First-principles data

## surface-hydroxylated m-ZrO2(-111) (4.5 OH_br/nm²), surface Zr atom (bonded to 6 O, and to O of the adsorbate; 1.6 Å below the adsorbate-free surface's top heavy atom; one of 2 alike) beside intact adsorbed hexafluoroacetylacetone (enol), θ = 0.75 nm⁻²
r2SCAN ΔSCF on r2SCAN+rVV10 geometries results
remark: its lab check passed, but had no case like this; at best metastable, as a reacted form is lower; a bond of the surface opens; less sure for a transition metal in a compound
core-level Zr 3d5/2 binding-energy shift (relative to the substrate's own line): -0.19 eV
initial-state part of the Zr 3d5/2 shift (relative to the substrate's own line): -0.29 eV
final-state (screening) part of the Zr 3d5/2 shift (relative to the substrate's own line): 0.10 eV